[r²SCAN] Mn5AuSn2 in P4/mmm: largest local moment = 4.09 μB, μ0M = 0.00 T, absolute spin polarisation at the Fermi level = 0.0 %, lowest energy among non-FM spin configurations, referenced to FM = -85 meV per magnetic atom
[r2SCAN+U] tetragonal Fe4Ac3LaO12 in P42/nmc, tetragonal: largest local moment = 3.91 μB, μ0M = 0.00 T, lowest energy among non-FM spin configurations, referenced to FM = -262.7 meV per magnetic atom
[r2SCAN+U] monoclinic Mo3MgCa2O8 in C2/m, monoclinic (remark: the magnetic order is undecided): largest local moment = 1.75 μB, μ0M = 0.00 T, lowest energy among non-FM spin configurations, referenced to FM = -40 meV per magnetic atom
[r2SCAN+U] orthorhombic MoAlO4 in Cmmm, orthorhombic: largest local moment = 0.53 μB, μ0M = 0.00 T, lowest energy among non-FM spin configurations, referenced to FM = -46.5 meV per magnetic atom
[r2SCAN+U] triclinic NiAg2F8 in P-1, triclinic: largest local moment = 1.70 μB, μ0M = 0.00 T, lowest energy among non-FM spin configurations, referenced to FM = -3.8 meV per magnetic atom
[GGA-PBE] rhombohedral GdCsSe2 in R-3m, rhombohedral: largest local moment = 6.91 μB, μ0M = 0.00 T, lowest energy among non-FM spin configurations, referenced to FM = -4 meV per magnetic atom
[r²SCAN] orthorhombic AlMnV2Zr2 in Cmcm, orthorhombic: largest local moment = 3.05 μB, μ0M = 0.00 T, absolute spin polarisation at the Fermi level = 0.0 %
[r²SCAN] Tl2CuBeF6 in C2/c: largest local moment = 0.77 μB, μ0M = 0.07 T, lowest energy among non-FM spin configurations, referenced to FM = 0.0 meV per magnetic atom